Q: What does PBE give for HfZn2GeO6 (space group R3, no. 146)?
A: The atomic volume is 10.9 Å³/atom.